Calculated properties

* tetragonal ScZr2Si2 (space group P4/mbm): r2SCAN meta-GGA stiffness matrix element C11 252 GPa, stiffness matrix element C12 54.2 GPa, stiffness matrix element C13 80.9 GPa, stiffness matrix element C33 195 GPa, stiffness matrix element C44 109 GPa, stiffness matrix element C66 79.3 GPa
* Ca3Ga2Ge4O14 (space group C2): r2SCAN meta-GGA stiffness matrix element C11 158 GPa, stiffness matrix element C12 95.1 GPa, stiffness matrix element C13 83.8 GPa, stiffness matrix element C22 161 GPa, stiffness matrix element C23 73.9 GPa, stiffness matrix element C33 242 GPa
* Ti4GaSnN2 (space group P-6m2): r2SCAN meta-GGA stiffness matrix element C11 287 GPa, stiffness matrix element C12 94.7 GPa, stiffness matrix element C13 108 GPa, stiffness matrix element C33 292 GPa, stiffness matrix element C44 113 GPa
* tetragonal La2VPt3Ge4 (space group P-4m2): r2SCAN meta-GGA stiffness matrix element C11 199 GPa, stiffness matrix element C12 77.0 GPa, stiffness matrix element C13 103 GPa, stiffness matrix element C33 181 GPa, stiffness matrix element C44 65.8 GPa, stiffness matrix element C66 45.7 GPa
* cubic Ba3SrO4 (space group Pm-3m): r2SCAN meta-GGA stiffness matrix element C11 140 GPa, stiffness matrix element C12 48.5 GPa, stiffness matrix element C44 38.0 GPa
* hexagonal HfCo6Si4 (space group P-6m2): r2SCAN meta-GGA stiffness matrix element C11 359 GPa, stiffness matrix element C12 132 GPa, stiffness matrix element C13 153 GPa, stiffness matrix element C33 354 GPa, stiffness matrix element C44 136 GPa
* tetragonal BaPdGe3 (space group I4mm): r2SCAN meta-GGA stiffness matrix element C11 119 GPa, stiffness matrix element C12 54.3 GPa, stiffness matrix element C13 52.2 GPa, stiffness matrix element C33 117 GPa, stiffness matrix element C44 43.4 GPa, stiffness matrix element C66 38.0 GPa
* monoclinic Ti(AsO4)F (space group C2/c): r2SCAN meta-GGA stiffness matrix element C11 234 GPa, stiffness matrix element C12 44.1 GPa, stiffness matrix element C13 75.1 GPa, stiffness matrix element C22 56.0 GPa, stiffness matrix element C23 21.0 GPa, stiffness matrix element C33 162 GPa
* monoclinic CoV2O6 (cobalt metavanadate) (space group P21/c): r2SCAN+U stiffness matrix element C11 177 GPa, stiffness matrix element C12 92.0 GPa, stiffness matrix element C13 83.6 GPa, stiffness matrix element C22 149 GPa, stiffness matrix element C23 76.2 GPa, stiffness matrix element C33 297 GPa
* triclinic Ag5(BF4)2F4 (space group P-1): r2SCAN meta-GGA stiffness matrix element C24 -0.3 GPa, stiffness matrix element C25 -2.9 GPa, stiffness matrix element C26 9.7 GPa, stiffness matrix element C34 4.9 GPa, stiffness matrix element C35 2.3 GPa, stiffness matrix element C36 7.5 GPa
* monoclinic C15H10CsNO5 (space group P21): r2SCAN+rVV10 stiffness matrix element C46 -1.5 GPa
* monoclinic Au2ZnBi (space group P21/m): r2SCAN meta-GGA stiffness matrix element C46 -10.9 GPa
* monoclinic Pd3Sn4 (space group C2/m): r2SCAN meta-GGA stiffness matrix element C11 167 GPa, stiffness matrix element C12 81.4 GPa, stiffness matrix element C13 71.1 GPa, stiffness matrix element C22 140 GPa, stiffness matrix element C23 88.9 GPa, stiffness matrix element C33 153 GPa
* cubic MgTiF6 (magnesium hexafluorotitanate) (space group Fm-3m): r2SCAN meta-GGA stiffness matrix element C11 212 GPa, stiffness matrix element C12 22.7 GPa, stiffness matrix element C44 25.3 GPa
* monoclinic CoRhAs6 (space group C2/m): r2SCAN meta-GGA stiffness matrix element C46 -0.1 GPa
* monoclinic C4H10CoKN2O7 (space group P2/c): r2SCAN+U+rVV10 stiffness matrix element C46 -1.4 GPa